Calculated properties

When ScSeS [C2/m, no. 12] (at 600 K) is calculated with r2SCAN, the cubic forces at classical thermal displacements percent of harmonic is 27, the four phonon percent of heat carrying phonons scattering is 17 and the tunnelling percent of conductivity is 6.
When NiV(BO₃)₂ [P1̄, no. 2] (at 600 K) is calculated with r²SCAN+U, the cubic forces at classical thermal displacements percent of harmonic is 18, the four phonon percent of heat carrying phonons scattering is 8 and the tunnelling percent of conductivity is 9.